First-principles data

| formula | symmetry | case | method | remark | result |
|---|---|---|---|---|---|
| Zr2InAl | I4/mmm | Fe substituting for Al, 1 in 8 | MACE-MPA-0 (machine-learned potential) | - | substitution energy E_sub 1.01 eV |
| CdScAl₂ | I4/mmm | - | PET-OMAD-S (machine-learned potential) | - | formation energy per atom -0.34 eV/atom |
| Hf₃Si₂ | P4/mbm | - | optB88-vdW | - | DOS within ~0.4 eV of E_F 0.646 states/eV per atom |
| In₄NP₃ | P3m1 | Va_P× defect (site 3 of 3), 32 atoms per supercell, pure elements as reference | r²SCAN | doubtful | defect formation enthalpy ΔH_f 2.29 eV |